First-principles data

CrNbO$_{6}$Sr$_{2}$ (I4/m, tetragonal) by r2SCAN meta-GGA => volume 12.2 Å³ per atom
Al$_{2}$RhSr (Cmcm, orthorhombic) by DFT (PBE) => volume 22.2 Å³ per atom
FNZr (Pmmn, orthorhombic) by rev-vdW-DF2 => density 5.28 g/cm³, energy above competing phases 80 meV/atom
RbNiF4 (P4/mmm) by r2SCAN+U => energy above competing phases 68 meV/atom
cubic AgBiCl$_{6}$Cs$_{2}$ by r2SCAN+rVV10 => bulk modulus 31 GPa
Na$_{4}$O$_{8}$Pb$_{3}$ (R$\bar{3}$m, rhombohedral) by r2SCAN meta-GGA => theoretical least direct gap 1.03 eV
O$_{12}$Sc$_{2}$Si$_{3}$Sr$_{3}$ (Ia$\bar{3}$d, cubic), compare: mixture by RPBE against the same mixture => energy in RPBE above the mixture of its competing phases 47 meV per atom
B1 BaSe by an optimally tuned hybrid with spin-orbit coupling => theoretical band gap 3.45 eV [observed: band gap 3.42 eV (NaCl type, single crystal, 2 K, indirect, X conduction band to Gamma valence band)]
Sn$_{4}$Ti$_{5}$ (P6$_{3}$/mcm, hexagonal) by r2SCAN meta-GGA => net magnetic moment 0.10 μB per atom
F$_{6}$SrYb$_{2}$ (P$\bar{6}$, hexagonal) by HSE06 hybrid DFT => theoretical band gap 2.10 eV
CaCu5-type Ir$_{5}$Th, compare: mixture by DFT-LDA => theoretical band gap in LDA 0.00 eV [observed: band gap 0 eV (D2_d, a metal, no gap)]
BC$_{7}$K (R$\bar{3}$m, rhombohedral) by HSE06 hybrid DFT => theoretical least direct gap 0.70 eV